When SiGe7 in P-43m (+2% (110) biaxial strain) is calculated with MACE-MPA-0 (machine-learned potential), the cell volume per atom is 23.5 Å^3/atom.
When Hf2Sn2S7Se in Cm (+2% strain applied along the [001] axis) is calculated with HSE06 hybrid DFT, the computed band gap Eg is 0.86 eV.
We ran r2SCAN meta-GGA on Nb3Ge in Pm-3m and found that its length of lattice vector a is 4.087 angstrom, its ρ is 8.548 g/cm³ and its mean nearest-neighbour distance is 2.890 angstrom. Measurements on Nb3Ge (β-W type, Pm-3n) find a density of 8.47 g/cm³ (X-ray density).
We ran HSEsol on ScGeBi3Se7 in P3m1 (+3.6% shear strain between [0001] and [11-20]) and found that its computed direct gap Eg,dir is 1.047 eV.